Computed values

According to HSE06@PBE, a two-dimensional (2D) nanosheet of HfZrSe₄ in C2/m, No. 12 (1 monolayer) has an electron affinity of 4.72 eV.

At the PBEsol level, the (010) surface of Ga3P2As in Imm2 (17.5 Å film) shows an electron affinity of 4.30 eV.